P4mm PbTiO3(001) slab between two SrO-terminated SrRuO3(001) electrodes held at the same potential, 21 cation layers, TiO2-terminated, cubic perovskite SrRuO3 strained to match the film, abrupt interfaces, single domain
functional: r2SCAN+rVV10
remark: not checked against measurements; sensitive to spin; carriers spilled into the film in r2SCAN+rVV10, so barriers and fields reflect a pinned band edge, not the interface
electric displacement field in the film's middle: 50.6 μC/cm²